Computed values

PBEsol gives Y2ZnH2 (I4/mmm) a D_calc of 5.21 g/cm³ and a DOS at the Fermi level of 0.37 per eV per atom.
r²SCAN gives CdSnSr (No. 62) a magnetic moment of 0.00 μ_B/atom.